Computed values

| compound | space group | case | functional | result | experimental value |
|---|---|---|---|---|---|
| tetragonal TaCo4Al5 | P4/mmm, tetragonal | +1% biaxial strain in the (001) plane | HSE06 | density of states within about 0.2 eV of the Fermi energy 0.282 states/eV per atom; E_strain 2.660 meV per atom; average in-plane stress (tensile positive) 3.555 GPa | - |
| Zr2Ti2CN3 | R3m | -1.2% uniaxial strain along [0001] | PBEsol | density of states within about 0.2 eV of the Fermi energy 0.340 states/eV per atom; E_strain 1.926 meV per atom; uniaxial stress σ (positive in tension) -4.575 GPa | - |
| Co2InAg3Al4 | Amm2 | - | HSE06 | density of states within about 0.2 eV of the Fermi energy 0.209 states/eV per atom; DOS spin polarization near E_F 2.83 %; max. atomic spin moment m_s 1.008 μ_B | - |
| Mg3LaY2Ag3 | Amm2 | - | PBEsol | density of states within about 0.2 eV of the Fermi energy 0.857 states/eV per atom | - |
| hexagonal Be2Hf | P6/mmm, hexagonal | +2.25% uniaxial strain along [11-20], other dimensions held | PBEsol | density of states within about 0.2 eV of the Fermi energy 0.552 states/eV per atom; mean Fermi velocity ⟨v_F⟩ 4.800 10⁵ m/s; E_strain 5.075 meV per atom; uniaxial stress σ (positive in tension) 5.638 GPa | - |
| L12 FePd3 | - | - | r2SCAN | density of states within about 0.2 eV of the Fermi energy 0.610 states/eV per atom; mean Fermi velocity ⟨v_F⟩ 3.890 10⁵ m/s; DOS spin polarization near E_F -48.04 %; max. atomic spin moment m_s 3.504 μ_B | ordered moment 3 μB (Cu3Au (L1_2) type, ordered, for Fe, extrapolated to 0 K, neutron diffraction and magnetization) |
| trigonal Ru3RhPt2 | P3m1, trigonal | - | HISS | density of states within about 0.2 eV of the Fermi energy 0.704 states/eV per atom | - |
| cubic TaTi2 | Fd-3m, cubic | on the lattice of TaV2 | r2SCAN | density of states within about 0.2 eV of the Fermi energy 1.143 states/eV per atom; DOS spin polarization near E_F 13.97 %; max. atomic spin moment m_s 0.718 μ_B | - |
| hexagonal VPd3 | P63/mmc, hexagonal | - | OFR2 | density of states within about 0.2 eV of the Fermi energy 0.651 states/eV per atom; DOS spin polarization near E_F 71.96 %; max. atomic spin moment m_s 1.097 μ_B | - |
| orthorhombic CuPTe3 | Cmc21, orthorhombic | - | optB86b-vdW | density of states within about 0.2 eV of the Fermi energy 0.172 states/eV per atom | - |
| Pt3Al | Pm-3m | +2% biaxial strain in the (111) plane, other dimensions held | optB88-vdW | density of states within about 0.2 eV of the Fermi energy 0.758 states/eV per atom; mean Fermi velocity ⟨v_F⟩ 3.674 10⁵ m/s; E_strain 17.66 meV per atom; average in-plane stress (tensile positive) 8.856 GPa | - |
| orthorhombic ordered WSi1.5Ge0.5 | Amm2, orthorhombic | - | AM05 | density of states within about 0.2 eV of the Fermi energy 0.333 states/eV per atom | - |
| tetragonal Tl2Sc2Bi2S | I4/mmm, tetragonal | - | LDA | density of states within about 0.2 eV of the Fermi energy 0.247 states/eV per atom | - |
| Ta4Re | I4/m | at 15 GPa | v2-sregTM | density of states within about 0.2 eV of the Fermi energy 0.746 states/eV per atom | - |
| hexagonal W2TiO6 | P-6m2, hexagonal | - | r2SCAN+rVV10 | density of states within about 0.2 eV of the Fermi energy 0.200 states/eV per atom | - |
| orthorhombic ordered Sn0.6Si0.1Ge0.3 | Imm2, orthorhombic | at 2 GPa | r2SCAN+SOC | density of states within about 0.2 eV of the Fermi energy 0.062 states/eV per atom | - |
| rhombohedral GeSb3 | R-3m, rhombohedral | - | MS2 | density of states within about 0.2 eV of the Fermi energy 0.439 states/eV per atom | - |
| CaLaNi2Pb2 | P-3m1 | - | HSE06 | density of states within about 0.2 eV of the Fermi energy 0.546 states/eV per atom | - |
| tetragonal Au5Al | P4/mmm, tetragonal | -0.8% biaxial strain in the (001) plane | PBEsol | density of states within about 0.2 eV of the Fermi energy 0.277 states/eV per atom; average in-plane stress (tensile positive) -1.211 GPa | - |
| tetragonal CdCu4S5 | I-4, tetragonal | - | PBEsol | density of states within about 0.2 eV of the Fermi energy 0.715 states/eV per atom | - |
| orthorhombic Ta2W3N5 | Amm2, orthorhombic | - | MGGAC | density of states within about 0.2 eV of the Fermi energy 0.376 states/eV per atom | - |
| BaAg2Pd | Cmcm | - | vdW-DF-cx | density of states within about 0.2 eV of the Fermi energy 0.364 states/eV per atom | - |
| cubic Pt7Ni | Fm-3m, cubic | -1% uniaxial strain along [111] | optB86b-vdW | density of states within about 0.2 eV of the Fermi energy 1.678 states/eV per atom; DOS spin polarization near E_F -24.63 %; max. atomic spin moment m_s 0.852 μ_B | - |
| tetragonal Ru2Al3 | I4/mmm, tetragonal | +0.75% uniaxial strain along [100] | HSE06 | density of states within about 0.2 eV of the Fermi energy 0.186 states/eV per atom | - |
| cubic V7Rh | Im-3m, cubic | - | PBEsol | density of states within about 0.2 eV of the Fermi energy 1.195 states/eV per atom; G_H 46.64 GPa; VRH Young's modulus 130.6 GPa; C11 345.3 GPa; C12 153.8 GPa; C44 27.51 GPa | - |
| hexagonal Ni2In | P63/mmc | - | optB88-vdW | density of states within about 0.2 eV of the Fermi energy 0.677 states/eV per atom | - |
| monoclinic Rh3Cu7 | Cm, monoclinic | - | vdW-DF-C09 | density of states within about 0.2 eV of the Fermi energy 0.803 states/eV per atom | - |
| Ir2NiCu2Al5 | Cm | - | vdW-DF2 | density of states within about 0.2 eV of the Fermi energy 0.405 states/eV per atom | - |
| anti-NiAs-type niobium nitride | - | at 1.5 GPa | MS0 | density of states within about 0.2 eV of the Fermi energy 0.286 states/eV per atom; mean Fermi velocity ⟨v_F⟩ 4.473 10⁵ m/s | - |
| Ti4SnSiC2 | P-6m2 | +1% uniaxial strain along [11-20], other dimensions held | v2-sregTM | density of states within about 0.2 eV of the Fermi energy 0.411 states/eV per atom | - |
| tetragonal Ti2Co3Al | P4/mmm, tetragonal | -0.75% biaxial strain in the (001) plane | TM | density of states within about 0.2 eV of the Fermi energy 0.476 states/eV per atom; DOS spin polarization near E_F 73.38 %; max. atomic spin moment m_s 1.043 μ_B | - |
| tetragonal Nb3Au | P4/nmm, tetragonal | - | MGGAC | density of states within about 0.2 eV of the Fermi energy 0.832 states/eV per atom | - |